| crystal | symmetry | system | theory | remark | lowest optical-branch frequency at the BZ center (negative for an imaginary mode) [cm⁻¹] |
|---|---|---|---|---|---|
| Zr3PtNiMnAl3 | P-6 | - | PBEsol | - | 114.2 |
| ZnAgSc₂ | Cmcm | - | PET-OMat-S (machine-learned potential) | - | 44.78 |
| Au₇Co | Fm3̄m | - | PET-OMat-S (machine-learned potential) | not the ground state | 37.85 |
| PbSnS3 | Cmcm | - | PBEsol | - | 33.17 |
| Y₃Sb₂Se | Immm | - | PET-OMAD-S (machine-learned potential) | - | 47.65 |
| Pt₇Zr | I4/mmm | - | MACE-MPA-0 (machine-learned potential) | - | 73.00 |
| TiPtNi2Ge2 | P4mm | - | HSE06 | - | 55.75 |
| Ir7Ni3 | C2/m | - | SevenNet-0 (machine-learned potential) | - | 53.71 |
| CdHgZn3Te5 | R3m | - | Stillinger-Weber (force field) | - | 27.10 |
| AlPb₂Mn₅ | I4/mmm | - | HSE06 | doubtful: it relaxed to a cell whose proportions differ from the given one's by over 8% | -39.18 |
| CaHgPH | R-3m | - | r2SCAN | - | 49.50 |
| epsilon-iron monosilicide | - | - | LDA | - | 215.2 |
| Na₂K₂PoSe | P4/nmm | - | LDA | - | 26.22 |
| MnFe2Cd | P4/mmm | - | PET-OMat-S (machine-learned potential) | - | 95.11 |
| Lu4AuCu2Ga | R-3m | - | MACE-MPA-0 (machine-learned potential) | - | 47.69 |
| Pb2SbTaO6 | R-3 | at 6 GPa | PET-OMAD-S (machine-learned potential) | - | -83.96 |
| Cd₂Ni₃Y₃N₂ | R3̄m | - | PBEsol | - | -41.56 |
| Rb2Sb2TeSe3 | P1 | - | MACE-MPA-0 (machine-learned potential) | - | 23.70 |
| Al4BP5 | I-4m2 | - | MACE-MPA-0 (machine-learned potential) | - | 105.5 |
| AlPdLa | P6̄m2 | - | PBEsol | - | 97.11 |
| Al₄Ba | I4/mmm | (001) biaxial strain, ε = -0.75% | r2SCAN | - | 82.89 |
| antiperovskite InLa₃N | Pm3̄m | +4.5% biaxial (001) strain at constant perpendicular cell length | PBEsol | - | 69.07 |
| Cu₃MoTe₄ | P4̄3m | - | PBEsol | - | 57.33 |
| W₃Hf₂Ta₃ | Immm | - | PET-OMat-S (machine-learned potential) | - | 56.51 |
| PdTi₆Se₂ | P6̄2m | - | PBEsol | - | 119.2 |
| TiMg₆O₈ | Fm3̄m | +2% strain along [001], no Poisson relaxation | PET-OMAD-S (machine-learned potential) | - | 178.7 |
| PdCaBN | P4/nmm | - | SevenNet-l3i5 (machine-learned potential) | - | 83.73 |
| VBiF₆ | R3̄ | - | SevenNet-l3i5 (machine-learned potential) | - | 59.29 |
| ScCd₂LiTe₄ | I4̄2m | - | r2SCAN | - | 40.24 |
| VTaSi | P6̄2m | - | PET-OMat-S (machine-learned potential) | - | 94.56 |
| MnFe₅Si₂ | P4̄m2 | - | SevenNet-l3i5 (machine-learned potential) | - | 115.8 |
| Ti3AuIn2 | P4/mmm | - | SOGGA | - | 72.64 |